Computed values

Within DD-r2SCAN, the Ge_Si–V_Si center in 4H-SiC (hh configuration (hexagonal Si site + hexagonal Si site), total magnetic moment 3 μB for q = -1 and 2 μB for q = -2, metastable configuration for q = -2) (remark: the spin is unsure; the pair isn't bound at some charges; such barriers missed their lab check, and real ones can be far lower) is found to have a ΔE_b for e⁻ capture (Marcus), initial charge state -1 of 0.14 eV.